Calculated properties

formula; space group; case; functional; remark; result
PtNi₃O₆; #146; +1% biaxial strain parallel to (0001); r2SCAN+rVV10; -; "largest atomic spin magnetic moment 1.605 μB; strain energy per atom 2.126 meV per atom; mean in-plane normal stress in the tension-positive convention 3.528 GPa"
GeSi7; Pmm2; +2% uniaxial strain along [001]; GAM; -; "strain energy per atom 3.087 meV per atom; uniaxial tensile stress (negative in compression) 2.701 GPa"
Cu₃AuN; #221; -; rev-vdW-DF2; -; V/N 12.3 A^3/atom
Sn₄PbSi₃; #160; at the lattice parameters of Sn₄GeSi₃; HSE06; without LO-TO splitting; highest Γ-point phonon frequency 480 cm-1
AgCuCdSiTe₄; #82; +1% biaxial strain parallel to (110); HSE06; without LO-TO splitting; highest Γ-point phonon frequency 357 cm-1
TeF₆ (tellurium(VI) fluoride); #229; pressurized to 8 GPa; CHGNet 0.3.0+D3(BJ) (machine-learned potential); without LO-TO splitting; highest Γ-point phonon frequency 784 cm-1
GeBi4Te7; P-3m1; -2% biaxial strain in the (0001) plane; rVV10; without LO-TO splitting; highest Γ-point phonon frequency 145 cm-1
InAl₂As₂Bi; #156; -; PBEsol+D3; -; computed band gap 0.00 eV
BeHF; #24; -; r2SCAN; doubtful: two programs disagree under PBEsol; unit-cell parameter a 4.059 Å
In₂SSe₂; #109; -; N12; -; electron effective mass m* 0.23 m0
TiPtRhZn; #119; at the lattice parameters of TiPtNiZn; vdW-DF; -; "density of states within about 0.2 eV of the Fermi energy 0.431 states/eV per atom; Fermi-surface average of v_F 5.401 10⁵ m/s"
ZnSiN2; R-3m; +0.8% uniaxial strain along [0001]; PBEsol+D3(BJ); -; m_h* (harmonic average over directions) 0.646 m0